compound & symmetry & method & remark & energy of formation [eV per atom] & experimental value \\
\hline
V6GeAl & Pm-3 & PBE & doubtful: it includes the strain energy of another functional's geometry & -0.23 & - \\
GeS & F-43m & PET-MAD-S 1.6 (machine-learned potential) & doubtful: it includes the strain energy of another functional's geometry & 0.10 & GeS (Pnma): formation enthalpy = -69 kJ/mol (298 K) \\
TaCu & Pm-3m, no. 221 & RPBE & - & 0.22 & - \\
AlV6P & Pm-3, no. 200 & PBE & - & -0.38 & - \\